Simulation summary

HSE06 gives La on Al's site in Ga3AlP4 [P-43m] (an ordered alloy) a nearest-neighbour La–P distance, charge state +1 of 2.70 Å, an off-center displacement of La (charge state +1) of 0.63 Å, a nearest-neighbour La–P distance, charge state 0 of 2.74 Å and an off-center displacement of La (charge state 0) of 0.10 Å.